Dy2O2S (P63/mmc); r2SCAN; volume 16.4 Å³/atom
YGaTe (yttrium gallium telluride) (P4/nmm); r²SCAN+rVV10; formation energy -0.97 eV/atom
LaBiO4 (P2/c); HSE06; calculated least direct gap 2.36 eV; calculated band gap with spin-orbit coupling 2.37 eV
Ti4GaN2 (titanium gallium nitride) (Cmcm); r2SCAN; volume 12.3 Å³/atom